DD-PBE0 on HSE06 geometries run on monoclinic ZrO2 (P21/c), Ta on Zr's site next to a vacancy of O, charge 0, spin 1/2, on the O site with 4 Zr at a mean 2.21 Å, about C1 symmetry, nucleus: Zr with 6 O at 2.04 to 2.31 Å, 3.32 Å from the atom with the most spin (remark: not checked against measurements) finished: ⁹¹Zr quadrupole coupling constant CQ = -27.8 MHz
PBEsol on HSE06 geometries run on ordered Hf₀.₅Zr₀.₅O₂ (Pc), fluorine–magnesium defect pair (FO–MgHf), polar orthorhombic phase, Hf and Zr in alternate (001) planes, charge 0, spin 1/2, on the O site with 1 Hf and 2 Zr at a mean 2.11 Å, about C1 symmetry, nucleus: Zr with 7 O at 2.01 to 2.27 Å, 2.27 Å from the atom with the most spin (remark: this charge is never the stable one) finished: ⁹¹Zr quadrupole coupling constant CQ = -29.8 MHz, Voronoi spin population of the atom = -0.009 electrons
r²SCAN on HSE06 geometries run on ZrSiO₄ (I4₁/amd), yttrium–vacancy defect pair (YZr–VO), charge 0, spin 1/2, about Cs symmetry, nucleus: Zr with 7 O at 2.08 to 2.25 Å, 3.14 Å from the atom with the most spin (remark: this charge is never the stable one) finished: ⁹¹Zr quadrupole coupling constant CQ = -46.5 MHz, Voronoi spin population of the atom = 0.047 electrons